Computed values

Within r²SCAN+rVV10, the etch step (*O)3Si(CF3) + H2O(g) → (*O)2Si(CF3)(OH) + *OH (H2O breaking the Si-O back bond) on (101)-oriented α-cristobalite SiO2 with 4.9 single surface silanol groups per square nanometer (1.63 nm² slab model) (remark: charges from the smooth valence density) is found to have a total Bader charge of the atoms that came from the gas (at the transition state) of -0.07 e and a total Bader charge of the atoms that came from the gas (with the products adsorbed) of -0.08 e.